Calculated properties

According to r2SCAN+rVV10, a gain peak (mostly the umbrella of CH3 bonded to Ge) in the infrared difference spectrum (after less before, reacting groups only, field normal to the surface, 20 cm-1 line width) of the step SiH3CH3(g) → SiH3* + CH3* (at neighbouring atoms of two dimers in one row (bare Ge and bare Ge)) on otherwise H-covered Si(001)-2×1 (2.4 nm² cell) (remark: not checked against measurements; the product may have lower forms) has an infrared intensity gained (per cell, as that of one line of the same height) of 1.4 km/mol.

At the rev-vdW-DF2 level, SiH4 on Si-terminated MnP-type RhSi(011) (cell axes b < a < c) pre-covered with 15.2 Si/nm² (cell cross-section 1.58 nm^2) (remark: this method missed its lab check on clean surfaces) shows an adsorption energy (negative if bound) of -0.29 eV.

According to DFT-r2SCAN, Br migration by the interstitial mechanism in Ta2N (P-31m) (at the highest saddle for diffusion in three dimensions, Br next to 5 Ta and 3 N, host Ta displaced off the lattice sites) has a Bader charge of Br of -0.64 e and a Bader volume of Br of 15.6 Å³.

At the rev-vdW-DF2 level, the reaction AlH3(N(CH3)3)* → AlH3* + N(CH3)3* on Al/Ir-terminated IrAl(110) precovered with 2.9 PF3 per nm² (cell cross-section 1.02 nm^2) (remark: this method missed its lab check on clean surfaces' barriers; only an estimate, as no saddle converged) shows an energy of the transition state relative to the gas-phase reactant of -2.39 eV and an energy of the transition state less that on the clean surface, both relative to the gas of 0.38 eV.

At the r2SCAN ΔSCF on r2SCAN+rVV10 geometries level, an O atom (in C3H7O; bonded to C, and to Hf of the surface; accepting an H bond from O) of reacted iPrOH (split into C3H7O (on Hf) and H (on O)) on clean monoclinic HfO2(001) slab (adsorbate coverage of 0.95 per nm²) (remark: its lab check passed, but had no case like this; the surface is metastable, as it has a lower form; other products may be lower) shows a core-level O 1s binding energy (from the vacuum level of the adsorbate-free surface, calibrated to one measured line) of 536.65 eV, a core-level O 1s binding-energy shift (relative to the substrate's own line) of 0.60 eV, an initial-state part of the O 1s shift (relative to the substrate's own line) of 0.05 eV and a final-state (screening) part of the O 1s shift (relative to the substrate's own line) of 0.55 eV.

At the r2SCAN molecular dynamics level, one impact of a neutral 25 eV Xe atom on clean Cu(111) (normal incidence, impact parameters 0.71 Å and 1.90 Å to two topmost Cu atoms, T = 0 K) (remark: one trajectory, not a mean) shows a greatest depth of the Xe (below the host's highest atom, negative above it) of -0.43 Å, a closest approach of the projectile to any Cu atom of 1.76 Å and a greatest recoil energy of any of the slab's Cu atoms of 11.00 eV.

At the RPBE level, SiC (F-43m) (in biaxial tension in (110), equal strains in the plane, free along its normal) (remark: not checked against measurements) shows an ideal biaxial strength (first peak of the true stress) of 41.1 GPa and an engineering biaxial strain at the peak stress of 16 %.

According to DFT-r2SCAN, N at an interstitial site neighboring the Al vacancy (N_i–V_Al) in Al3Y (P63/mmc) (in a hole beside the vacant site) has a relaxation volume (288-site supercell) of 0.5 Å³, a distance from the defect atom to the nearest Al atom of 1.87 Å, a distance from the N defect atom to the center of the vacant site of 2.75 Å and a Bader charge of the N defect atom of -2.25 e.

At the DFT-HSE06 level, substitutional carbon (C_O) with additional hydrogen near the a-HfO2/a-InGaZnO4 heterointerface (distance from interface 2 into the amorphous InGaZnO4: 1.0 Å) (remark: one site in one model; the passivant doesn't stay bonded at the defect) shows a net spin moment (charge state +5) of 0.00 μB.

According to DFT-r2SCAN, an O atom (bonded to 1 In, 1 Ga and 1 Zn; to 2 In, 1 Ga and 1 Zn without the defect; 2.44 Å from the defect) at an O vacancy (charge +2; the missing O was bonded to 1 Ga and 2 Zn; nearest metals Zn at 2.1 Å, Ga at 2.1 Å, Zn at 2.9 Å, In at 2.9 Å and Ga at 3.1 Å) in amorphous InGaZnO4 (cooled at 3 K/ps) (remark: not checked against measurements; a learned potential made the glass; includes a lasting rearrangement of the glass; without the cell's charged background, about 0.2 eV higher per unit of positive charge; with the core hole its sign may differ) has an initial-state O 1s binding-energy shift (relative to its element's mean in the defect-free film) of -0.27 eV and an initial-state O 1s binding-energy shift (relative to the same atom without the defect) of -0.24 eV.

At the r2SCAN molecular dynamics level, the In PKA in ordered In0.5Ga0.5As (CuAu-type ordered zincblende, As_4 first-neighbour shell, 144 atoms, T = 0 K, direction [-0.52 -0.3 1] at 24° to the closest bond, passing 1.1 Å from the As atom 2.4 Å ahead, one MD run with a 17.2 eV recoil) shows a potential energy over the perfect crystal's (at 835.49 fs) of 9.32 eV.

At the HSE06 on r2SCAN geometries level, a Zn atom (bonded to 4 O; 3.32 Å from the defect) at interstitial H (charge +1; as a hydroxyl; nearest metals Zn at 2.4 Å, Zn at 2.5 Å, Zn at 2.7 Å, In at 2.8 Å and Zn at 3.0 Å) in amorphous InZnO_x (In/Zn = 1/3) (remark: such values missed their lab check; a learned potential made the glass) shows a quadrupole coupling C_Q of ⁶⁷Zn of -12.2 MHz.